Simulation summary

DFT-PBEsol run on rock-salt MgS (Fm-3m), at 15 GPa finished: harmonic average of the effective mass of holes over crystal directions = 0.483 m0, Hill-averaged shear modulus GH = 78.79 GPa, VRH Young's modulus = 198.2 GPa, elastic stiffness constant C11 = 285.6 GPa, elastic stiffness constant C12 = 61.97 GPa